Calculated properties

r2SCAN+rVV10 gives the reaction O-H* + HfI4 → O-HfI3* + HI at a full inhibitor layer of butanethiol (bound by BuSH + OH* → C4H9S* + H2O; 3.3 per nm²), less one molecule per cell, on a-HfO₂ (6.7 OH/nm²) (1.19 nm² cell) (remark: an unconfirmed saddle; one patch of a glass that a learned potential made) a H–I distance of the forming or breaking bond in the activated complex of 1.73 Å, a Hf–O distance of the forming or breaking bond in the activated complex of 1.91 Å, an O–H distance of the forming or breaking bond in the activated complex of 1.55 Å and a Hf–I distance of the forming or breaking bond in the activated complex of 3.43 Å.